DFT results

1. GaAlSc6Si4 (#12): HSE06 E$_f$ -0.8 eV/atom
2. intermetallic TiNiAl$_2$ (P4/mmm, tetragonal): rSCAN (remark: doubtful: it includes the strain energy of another functional's geometry) E$_f$ -0.5 eV/atom
3. vanadium tungsten phosphide (VWP$_2$) (Pmc2$_1$, orthorhombic): LDA E$_f$ -0.7 eV/atom
4. Ti$_2$Mo$_2$CN (Imm2, orthorhombic): HSE06 E$_f$ -0.6 eV/atom